Task: estimate the LDA (VWN) result for Ir$_3$LaSi$_2$ [P6/mmm].
Answer: density of electronic states g(E) within roughly 0.2 eV on either side of the Fermi level 0.318 states/eV per atom

Task: estimate the DFT (PBEsol) result for Zn$_2$PI [R-3m].
Answer: density of electronic states g(E) within roughly 0.2 eV on either side of the Fermi level 0.247 states/eV per atom and Fermi-surface average of v$_F$ 5.708 10⁵ m/s

Task: estimate the DFT (PBEsol) result for a free-standing 2D crystal of VOCl.
Answer: density of electronic states g(E) within roughly 0.2 eV on either side of the Fermi level 0.788 states/eV per atom, spin polarization around the Fermi energy 99.93 % and largest local spin magnetic moment μ$_{spin}$ 1.466 μ_B

Q: What does DFT (PBEsol) give for NbZrHfN$_3$ [P3m1] (under uniaxial strain of +4.5% in the [0001] direction, other dimensions fixed)?
A: The density of electronic states g(E) within roughly 0.2 eV on either side of the Fermi level is 0.353 states/eV per atom, the energy relative to the unstrained structure is 30.57 meV atom⁻¹ and the applied uniaxial stress (σ > 0 for tension) is 19.07 GPa.

Task: estimate the DFT-LDA result for Nb$_2$Cr$_3$N$_5$ [R-3m] (3 GPa).
Answer: density of electronic states g(E) within roughly 0.2 eV on either side of the Fermi level 0.501 states/eV per atom, spin polarization around the Fermi energy -10.69 % and largest local spin magnetic moment μ$_{spin}$ 1.900 μ_B

Task: estimate the RPBE result for rock-salt TiN [Fm-3m] (+1% biaxial strain in the (110) plane).
Answer: density of electronic states g(E) within roughly 0.2 eV on either side of the Fermi level 0.451 states/eV per atom, Fermi-surface average of v$_F$ 6.657 10⁵ m/s, energy relative to the unstrained structure 3.059 meV atom⁻¹ and mean in-plane stress (negative in compression) 5.251 GPa

Q: What does PW91 give for NbTaAsP [Imm2] (-3.6% equibiaxial strain in (010))?
A: The density of electronic states g(E) within roughly 0.2 eV on either side of the Fermi level is 0.136 states/eV per atom.

Task: estimate the DFT (PBEsol) result for fluorite-type Al$_2$Pt.
Answer: density of electronic states g(E) within roughly 0.2 eV on either side of the Fermi level 0.391 states/eV per atom, Fermi-surface average of v$_F$ 9.964 10⁵ m/s, G$_H$ 41.05 GPa, modulus of elasticity (Hill average) 112.0 GPa, elastic constant C$_{11}$ 184.4 GPa and elastic constant C$_{12}$ 115.1 GPa

Task: estimate the DFT (PBE) result for Fe3Co2Ni [P-3m1].
Answer: density of electronic states g(E) within roughly 0.2 eV on either side of the Fermi level 1.244 states/eV per atom, spin polarization around the Fermi energy -76.63 % and largest local spin magnetic moment μ$_{spin}$ 2.768 μ_B

Task: estimate the DFT (PBEsol) result for Pt$_4$SiGe$_3$ [Pm].
Answer: density of electronic states g(E) within roughly 0.2 eV on either side of the Fermi level 0.254 states/eV per atom

Q: What does optB88-vdW give for L12 Pt$_3$Ti [Pm-3m] (remark: doubtful)?
A: The density of electronic states g(E) within roughly 0.2 eV on either side of the Fermi level is 0.365 states/eV per atom.

Task: estimate the DFT-LDA result for CoMn [Pm-3m].
Answer: density of electronic states g(E) within roughly 0.2 eV on either side of the Fermi level 1.038 states/eV per atom, Fermi-surface average of v$_F$ 2.691 10⁵ m/s, spin polarization around the Fermi energy 78.45 % and largest local spin magnetic moment μ$_{spin}$ 2.520 μ_B